{"formula": "LaYAl4", "sg": "F-43m", "xc": "r²SCAN", "average net Bader charge per La atom [e]": 1.04, "average net Bader charge per Y atom [e]": 1.42, "average net Bader charge per Al atom [e]": -0.61}
{"formula": "La6RhAu3", "sg": "P21/c", "xc": "r²SCAN", "average net Bader charge per La atom [e]": 1.25, "average net Bader charge per Rh atom [e]": -1.92, "average net Bader charge per Au atom [e]": -1.86}
{"formula": "Y5Pd4In", "sg": "P4/mmm", "xc": "r²SCAN", "average net Bader charge per Y atom [e]": 1.62, "average net Bader charge per Pd atom [e]": -1.69, "average net Bader charge per In atom [e]": -1.33}
{"formula": "BaSiP2", "sg": "I-42d", "xc": "r2SCAN+rVV10", "average net Bader charge per Ba atom [e]": 1.38, "average net Bader charge per Si atom [e]": 1.93, "average net Bader charge per P atom [e]": -1.66}
{"formula": "Sr8Bi5Te", "sg": "I-4", "xc": "r2SCAN+rVV10", "average net Bader charge per Sr atom [e]": 1.37, "average net Bader charge per Bi atom [e]": -1.88, "average net Bader charge per Te atom [e]": -1.55}
{"formula": "DyPr2Cs3S6", "sg": "C2/m", "xc": "r2SCAN+rVV10", "average net Bader charge per Cs atom [e]": 0.79, "average net Bader charge per Pr atom [e]": 1.97, "average net Bader charge per Dy atom [e]": 1.97, "average net Bader charge per S atom [e]": -1.38}
{"formula": "PtMgLa", "sg": "P21/m", "xc": "r²SCAN", "average net Bader charge per La atom [e]": 1.38, "average net Bader charge per Mg atom [e]": 1.40, "average net Bader charge per Pt atom [e]": -2.78}
{"formula": "C16H20CaO12P2", "sg": "P-1", "xc": "r2SCAN+rVV10", "average net Bader charge per Ca atom [e]": 1.68, "average net Bader charge per H atom [e]": 0.30, "average net Bader charge per C atom [e]": 0.10, "average net Bader charge per P atom [e]": 3.64, "average net Bader charge per O atom [e]": -1.39}